Computed values

Ti2CN (Pmmn), neutral H interstitial, 32-atom cell, from the pure elements | DFT-LDA (remark: doubtful: it includes the strain energy of another functional's geometry) | defect formation enthalpy ΔH$_f$ 0.96 eV
TiSiC$_2$ (P6$_3$mc), neutral V$_{\mathrm{C}}$ (next to 3 Si and 1 Ti), 32-atom host supercell, chemical potentials taken from the elemental phases | GGA-PBEsol | defect formation enthalpy ΔH$_f$ 1.90 eV
ordered Sb$_2$Se$_{1.5}$Te$_{1.5}$ (P$\bar{1}$), neutral V$_{\mathrm{Te}}$ (6-fold site), 30-atom host supercell, chemical potentials taken from the elemental phases | PET-MAD-S 1.6+D3(BJ) (machine-learned potential) | defect formation enthalpy ΔH$_f$ 1.72 eV
rutile-type SiO$_2$, neutral H$_{\mathrm{i}}$, supercell of 48 atoms, under silicon-rich conditions | GGA-PBE | defect formation enthalpy ΔH$_f$ 5.18 eV
TaW (Pm-3m), neutral Ta-on-W antisite, 32-atom cell, W-rich | PET-MAD-S 1.6 (machine-learned potential) | defect formation enthalpy ΔH$_f$ 0.33 eV
Mn2TeSe (R-3m), neutral Te vacancy, 28-atom cell, from the pure elements | PET-OMat-S (machine-learned potential) | defect formation enthalpy ΔH$_f$ 2.04 eV
CsRbTeBr$_6$ (F$\bar{4}$3m), neutral V$_{\mathrm{Te}}$, 36-atom host supercell, chemical potentials taken from the elemental phases | GGA-PBE | defect formation enthalpy ΔH$_f$ 3.76 eV
GaAl$_2$N$_3$ (Cm), neutral V$_{\mathrm{N}}$ (site 5 of 6), 36-atom host supercell, chemical potentials taken from the elemental phases | GGA-PBE | defect formation enthalpy ΔH$_f$ 4.08 eV
GaB$_5$As$_6$ (Pmm2), neutral Ga$_{\mathrm{As}}$ (site 3 of 4), 24-atom host supercell, chemical potentials taken from the elemental phases | vdW-DF-cx (remark: doubtful: it includes the strain energy of another functional's geometry) | defect formation enthalpy ΔH$_f$ 1.98 eV
TiSTe, neutral Te$_{\mathrm{Ti}}$ in a sheet, biaxial strain ε$_∥$ = +3%, cell size 36 atoms, pure-element references | AM05 (remark: doubtful: it includes the strain energy of another functional's geometry) | defect formation enthalpy ΔH$_f$ 3.84 eV
ordered Cd$_{0.5}$Hg$_{0.5}$Se (P3m1), neutral Cd$_{\mathrm{Hg}}$, 36-atom host supercell, chemical potentials taken from the elemental phases | PET-OMAD-S+D3(BJ) (machine-learned potential) | defect formation enthalpy ΔH$_f$ -0.71 eV
hexagonal La2O2S (P-3m1), neutral La vacancy, 30-atom cell, from the pure elements | MACE-MPA-0+D3(BJ) (machine-learned potential) | defect formation enthalpy ΔH$_f$ 9.55 eV